DFT results

When the (110) face of B2 AlRu is calculated with RPBE, the Cl adsorption energy (RPBE) is -0.986 eV.
We ran RPBE on the (010) face of ZnMg3Li (Cmcm, #63) and found that its Cl adsorption energy (RPBE) is -1.79 eV.